Computed values

CuAgI2 [P-4m2] / DFT-PBEsol (remark: doubtful: the cell and its end members may not have kept one structure) / ΔH_mix relative to CuI (F-43m) and AgI (F-43m) 8.944 meV/atom